| crystal | case | functional | remark | total electron-impact ionization cross section at 10 eV [Å²] | total electron-impact ionization cross section at 12 eV [Å²] | total electron-impact ionization cross section at 15 eV [Å²] | total electron-impact ionization cross section at 20 eV [Å²] | total electron-impact ionization cross section at 30 eV [Å²] | total electron-impact ionization cross section at 50 eV [Å²] |
|---|---|---|---|---|---|---|---|---|---|
| gaseous IrOI | name: iodooxoiridium | binary-encounter-Bethe (BEB) theory on G0W0 levels//ωB97X-D3(BJ) | not checked against measurements; a ground state's spin is unsure; spin-contaminated | 0.116 | 1.04 | 2.94 | 5.89 | 9.57 | 12.3 |